With HSE06 hybrid DFT, we obtain for wurtzite ZnO with 16.7% Li and 16.7% B on the cation sublattice (zero external stress, random alloy modelled by one Zn32Li8B8O48 SQS) (remark: not checked against measurements) a longitudinal sound speed along c at open circuit of 5.78 km/s. With GGA-PBEsol, we obtain for wurtzite-structure Al0.67Sc0.33N with 50% of its cation sites occupied by Ga (zero external stress, random alloy modelled by one Ga24Sc16Al8N48 SQS) a longitudinal sound speed along c at open circuit of 7.25 km/s. Calculations on w-Al0.83Sc0.17N with 6.25% O on the anion sublattice and 2.08% compensating vacancies on the cation sublattice (zero external stress, random alloy modelled by one Al39Sc8N45O3 SQS) with GGA-PBEsol yield a longitudinal sound speed along c at open circuit of 9.33 km/s. Calculations on Sc-doped wurtzite AlN with Sc on 25% of cation sites, confined to alternate (0001) planes (Al36Sc12N48 cell at its equilibrium lattice parameters) with HSE06 hybrid DFT yield a longitudinal sound speed along c at open circuit of 9.55 km/s. With r2SCAN+rVV10, we obtain for Ti-doped wurtzite Al0.75Sc0.25N with Ti on 12.5% of cation sites and charge-compensating vacancies on 4.17% of cation sites (zero external stress, random alloy modelled by one Al28Sc12Ti6N48 SQS) a longitudinal sound speed along c at open circuit of 8.28 km/s. With r2SCAN meta-GGA, we obtain for La-doped wurtzite Zn0.67Mg0.33O with La on 8.33% of cation sites and charge-compensating vacancies on 4.17% of cation sites (zero external stress, random alloy modelled by one Zn26Mg16La4O48 SQS) (remark: not checked against measurements) a longitudinal sound speed along c at open circuit of 6.05 km/s. With GGA-PBEsol, we obtain for wurtzite-structure Al0.75Sc0.25N with 16.7% of its cation sites occupied by Y ((0001) epitaxial film, -3% biaxial strain, alloy modeled by one Al28Sc12Y8N48 SQS) (remark: not checked against measurements) a longitudinal sound speed along c at open circuit of 8.12 km/s. Calculations on wurtzite Al0.75Sc0.25N with Ga on 50% of the cation sites (stress-free, one quasi-random Ga24Sc12Al12N48 cell) with r2SCAN meta-GGA yield a longitudinal sound speed along c at open circuit of 7.90 km/s. Calculations on wurtzite-structure AlN with 16.7% of its cation sites occupied by Gd ((0001) epitaxial film, +1% biaxial strain, alloy modeled by one Al40Gd8N48 SQS) with r2SCAN+rVV10 (remark: not checked against measurements) yield a longitudinal sound speed along c at open circuit of 8.41 km/s. With r2SCAN meta-GGA, we obtain for wurtzite Al0.67Sc0.33N with La on 12.5% of the cation sites (stress-free, one quasi-random Al26Sc16La6N48 cell) a longitudinal sound speed along c at open circuit of 7.75 km/s. Calculations on wurtzite-structure Al0.67Sc0.33N with 8.33% of its cation sites occupied by B ((0001) epitaxial film, -1% biaxial strain, alloy modeled by one Al28Sc16B4N48 SQS) with GGA-PBEsol (remark: not checked against measurements) yield a longitudinal sound speed along c at open circuit of 7.89 km/s. Calculations on wurtzite AlN with Ga on 50% of the cation sites (stress-free, one quasi-random Al24Ga24N48 cell) with GGA-PBEsol yield a longitudinal sound speed along c at open circuit of 9.08 km/s.